Calculated properties

Within r2SCAN, an Ru atom dissolved interstitially in amorphous MgSiO3 (0 charge state, average over supercells) (remark: a learned potential made the glass) is found to have a Bader charge of Ru at the start of migration of 0.10 e, an initial-state total magnetic moment for migration of 2 μB, a d_min(Ru–X), X = any atom, migration initial state of 2.02 Å and a strain energy of the amorphous host at the initial state of the hop of 2.94 eV.

Within r2SCAN with half a core hole, an O atom (neighbours Ga at 1.90 Å (which has 4 O), Zn at 2.05 Å (4 O), In at 2.16 Å (5 O), In at 2.30 Å (6 O)) in non-crystalline InGaZnO4 (quenched structure 3, no defects, broadening of 1 eV, energy axis shifted so the ZnO peak matches experiment) (remark: not checked against measurements; a learned potential made the glass) is found to have an O K-edge XANES peak height (absolute cross section, peak 1 of 3) of 1.36 Mb, an oxygen K-edge photoabsorption cross section at peak 2 of 3 of 0.96 Mb and a maximum cross-section of the 3rd of 3 peaks in the O K-edge absorption spectrum of 0.45 Mb.

A surface Al atom (bonded to 4 O, and to C of the adsorbate; 1.4 Å below the adsorbate-free surface's top heavy atom) beside reacted C2H2 (turned into C2H3O (with OH from the slab, on Al)) on amorphous Al2O3 surface with OH at an areal density of 7.2 nm⁻² (areal coverage of 0.90 per square nanometer) was studied in r2SCAN ΔSCF on r2SCAN+rVV10 geometries (remark: one small patch, and a learned potential made the glass; the surface is metastable, as it has a lower form; its calibration, in a metal, may not carry over; other products may be lower), where its Al 2p3/2 binding energy (referenced to the vacuum level of the adsorbate-free surface, calibrated to one measured line) equals 79.10 eV.

Within r2SCAN, a Ti vacancy in a stack of monoclinic HfO2(010) between TiN(001) electrodes with 3.7 more O per nm² (topmost electrode plane facing the oxide at interface 1, 5 N + 1 O ligands, Ns = 9.4×10¹³ cm⁻²) (remark: one site in one model) is found to have a smallest oxygen–nitrogen distance spanning the vacancy of 2.90 Å.

An N atom (in N2, which has no bond to the surface; bonded to N; one of 2 alike) of reacted N2O (split into N2 (with no bond to the surface) and O (on Si)) on OH- and H-passivated Si(100)-2×1 (one of each per dimer, OH lining one side of the row and H the other) (areal coverage of 0.85 per square nanometer) was studied in r2SCAN ΔSCF on r2SCAN+rVV10 geometries (remark: other products may be lower; less sure, as electrons probably drifted into a level that the hole pulls down; a charge-transfer final state, so the main line may lie higher), where its N 1s binding energy (referenced to the vacuum level of the adsorbate-free surface, calibrated to one measured line) equals 405.78 eV.

The reaction O-H* + HfCp(OMe)3 → O-Hf(OMe)3* + CpH (HfCp(OMe)3 = (cyclopentadienyl)trimethoxohafnium) at a full inhibitor layer of bis(dimethylamino)dimethylsilane (bound by SiMe2(NMe2)2 + H* → SiC4H12N* + C2H7N; 1.7 per nm²) on amorphous HfO2 with 6.7 OH per nm² (1.19 nm² cell, gas at 10 Pa) was studied in transition-state theory on ωB97M-V//r2SCAN+rVV10 (remark: not checked against measurements; one patch of a glass that a learned potential made; with estimated vibrations), where its log10 of the net rate per site in s⁻¹ at 150 °C, ignoring competing reactions equals -8.5, its log10 of the net rate per site in s⁻¹ at 250 °C, ignoring competing reactions equals -8.4 and its log10 of the net rate per site in s⁻¹ at 350 °C, ignoring competing reactions equals -8.3.

One H2O molecule in porous organosilicate glass (SiCOH) with two methyl groups to three Si (modelled as Si27C18O45H54) (at one cell's bottleneck, centred 2.9 Å from the nearest atom of the undisturbed glass, closest contact H to O 2.08 Å, at the transition state) was studied in r2SCAN+rVV10 (remark: the glass is a bond-switching model; a lower path may be missing), where its atoms-in-molecules (AIM) net molecular charge equals -0.01 e, its greatest distance between bonded atoms of the molecule equals 0.968 Å, its largest single-atom displacement of the glass network equals 0.08 Å and its strain energy E_strain of the host glass equals 0.01 eV.

An O atom (of a hydroxyl; neighbours Zn at 1.98 Å (which has 4 O), Zn at 2.05 Å (4 O), Zn at 2.21 Å (4 O); H at 0.969 Å; 0.97 Å from the defect) at interstitial H (charge +1; as a hydroxyl; nearest metals Zn at 2.4 Å, Zn at 2.4 Å, Zn at 2.5 Å, Zn at 2.9 Å and Zn at 2.9 Å) in a-In-Zn-O (cation ratio In:Zn = 1:3) (broadened by 1 eV, energy scale aligned to the experimental peak of ZnO) was studied in r2SCAN with half a core hole (remark: not checked against measurements; a learned potential made the glass), where its O K-edge XANES peak height (absolute cross section, peak 1 of 2) equals 1.23 Mb and its oxygen K-edge photoabsorption cross section at peak 2 of 2 equals 1.13 Mb.

Within r2SCAN, Mg at the Σ13 (510)[001] symmetric tilt grain boundary in bcc Mo (most stable site, one solute atom per 0.76 nm²) is found to have a shortest Mg–Mo interatomic distance involving the solute of 2.98 Å, a net Bader charge of the Mg solute of 1.56 e and a Mg solute Voronoi volume of 19.9 Å^3.

orthorhombic Pca2_1 Hf0.5Zr0.5O2 doped with Ge on 6.25% of the cation sites, with uncompensated vacancies on 3.12% of the O sites (zero stress, one Hf15Zr15Ge2O62 SQS supercell, coherent switching, oxygen moving across the cation planes, Pbcm pathway) was studied in r2SCAN+rVV10 (remark: this method missed its lab check; real films switch at far lower fields), where its theoretical intrinsic coercivity from the steepest slope of the polarization-reversal path, forward equals 13.5 MV/cm and its homogeneous-switching coercive field from the path's steepest slope, backward equals 13.8 MV/cm.

Within r2SCAN-D4//ωB97X-D3(BJ), the gas-phase electron-impact dissociative ionization Nb(O)H2 + e⁻ → H⁺ + Nb(O)H + 2e⁻ (remark: not checked against measurements) is found to have a reaction threshold energy from thermochemistry at 0 K of 16.46 eV.

Within PBEsol+SOC + Landauer transport, the Σ33 (714)[11-2] symmetric tilt grain boundary in fcc Ir (remark: the same calculation in r2SCAN missed its lab check; may not be converged) is found to have an areal resistance of 0.564 fΩ m², a ⟨R⟩, average electron reflection probability of 52.4 % and a ballistic Landauer conductance per unit area of 0.9284 ×10¹⁵ S/m².